Simulation summary

* bare (0001)-oriented titanium surface, ordered monolayer of the amine C6H7N (R-NH2 → RNH2*, R = phenyl), 2-molecule cell, 4.49 molecules/nm²: optB88-vdW on rev-vdW-DF2 geometries (remark: not checked against measurements; r2SCAN+rVV10's magnetism here may be an artefact; not every molecule is bonded to the surface; a ring has leant over, and binds through its carbons; without spin, though the layer may be magnetic) reaction energy per molecule relative to the uncoated surface and gas-phase molecules (negative = favorable) -2.14 eV
* unmodified TiN (100) surface, ordered monolayer of the alcohol C18H38O (R-OH → RO* + ½ H2, R = octadecyl), 2-molecule cell, 4.48 molecules/nm²: optB88-vdW on rev-vdW-DF2 geometries (remark: not checked against measurements) reaction energy per molecule relative to the uncoated surface and gas-phase molecules (negative = favorable) -3.51 eV
* bare MgO(100), ordered monolayer of the alcohol C18H38O (R-OH → RO* + H*, R = octadecyl, H* on a surface anion), 4.55 molecules per nm², 2 per cell: rev-vdW-DF2 (remark: not checked against measurements; protons moved, so the layer isn't quite the equation's product) reaction energy per molecule relative to the uncoated surface and gas-phase molecules (negative = favorable) -2.27 eV, reaction energy per unit area relative to the uncoated surface and gas-phase molecules (negative = favorable) -10.3 eV/nm²
* bare (110)-oriented tantalum surface, ordered monolayer of the phosphonic acid C6H7O3P (R-PO(OH)2 → RPO3H* + ½ H2, R = phenyl), 2-molecule cell, 4.35 molecules/nm²: r2SCAN+rVV10 on rev-vdW-DF2 geometries (remark: not checked against measurements; a ring has leant over, and binds through its carbons; a proton has passed between the heads, so the equation gives their average form) reaction energy per molecule relative to the uncoated surface and gas-phase molecules (negative = favorable) -4.08 eV